- Ag2 Mg1 Si1 Te4 (I-4): PBEsol (remark: doubtful) static dielectric constant 11.6
- Fe2 Ni1 Pt5 (I4/mmm), (001) plane strained biaxially by -3.6%: EAM (force field) energy relative to the unstrained cell 24.44 meV/atom, mean in-plane stress, positive in tension -8.400 GPa
- Cd1 Cs2 La2 Se6 Zn1 (Amm2): PET-OMat-S+D3(BJ) (machine-learned potential) formation energy -1.43 eV/atom
- Ge1 O1 (P213): PET-MAD-S 1.6 (machine-learned potential) volume 14.3 Å³/atom
- Ga5 P3 Sb2 (R3m), (11-20) plane strained biaxially by +3%: PBEsol energy relative to the unstrained cell 17.63 meV/atom, mean in-plane stress, positive in tension 3.771 GPa
- Ta2Ge (I4/mmm): HSE06 density of states within about 0.2 eV of the Fermi level 0.294 states/eV per atom, mean Fermi velocity 7.447 10⁵ m/s
- Co4 Er1 Mn1 (F-43m): r2SCAN formation energy -0.19 eV/atom
- Cu1 Li1 O4 Sr2 (P4/mmm), fixed LiSr2AgO4 cell: r²SCAN+D4 (remark: without LO-TO splitting) highest zone-center phonon frequency 549 cm-1
- Ga1 N1 Sr2 Ti1 (P4/mmm): r²SCAN+SOC net magnetic moment 0.22 μB/atom
- SiSTe (R-3m), +1.5% biaxial strain in the (0001) plane: HSE06+D3(BJ) density of states within about 0.2 eV of the Fermi level 0.247 states/eV per atom
- Mo1 O4 Sr1 (I41/amd): HSEsol computed smallest direct gap 5.378 eV
- Nb2 Pt1 (P4/nmm): PET-OMAD-S (machine-learned potential) shear modulus (Hill average) 55.46 GPa, Young's modulus (Hill average) 151.3 GPa, elastic constant C11 233.2 GPa, elastic constant C12 177.0 GPa, elastic constant C13 143.1 GPa, elastic constant C33 275.5 GPa
- In2 Ni3 Sn1 (P6/mmm): HSE06 volume 16.9 Å³/atom
- In1 Mn4 Nb1 (F-43m): HSE06 lowest optical phonon at the zone centre (negative if imaginary) -49.34 cm⁻¹
- Ag1 Al3 (Cmcm): PET-OMAD-S (machine-learned potential) volume 16.2 Å³/atom
- As4 Cd1 Hg1 Sr4 (Cm): r²SCAN+D4+SOC mean electron effective mass 0.11 m_e
- Pb4 Sn1 Te5 (R-3m): PBEsol lowest optical phonon at the zone centre (negative if imaginary) 32.87 cm⁻¹
- Pd3Cu2Ge (Cmmm): HSE06 (remark: without LO-TO splitting) highest zone-center phonon frequency 211 cm-1
- Ge2 Ti2 V1 Zr1 (P-4m2): LDA density of states within about 0.2 eV of the Fermi level 0.854 states/eV per atom
- Cd1 Pb2 S6 Sn3 (C2/m): PBEsol bulk modulus 53 GPa
- Al1 Ba1 Ga2 Mg1 (I-4m2): PET-MAD-S 1.6 (machine-learned potential) shear modulus (Hill average) 35.63 GPa, Young's modulus (Hill average) 84.55 GPa, elastic constant C11 89.02 GPa, elastic constant C12 22.06 GPa, elastic constant C13 28.55 GPa, elastic constant C33 69.34 GPa
- Ruddlesden-Popper Ba2SnO4 (I4/mmm), +1.6% biaxial strain in the (001) plane: r2SCAN strain normal to the (001) plane -1.102 %
- Si2 Sn3 (Imm2), +0.5% uniaxial deformation along [010]: HSE06 volume 28.6 Å³/atom
- Ti3ZrRu4 (Pmmm): PET-MAD-S 1.6 (machine-learned potential) lowest optical phonon at the zone centre (negative if imaginary) 91.86 cm⁻¹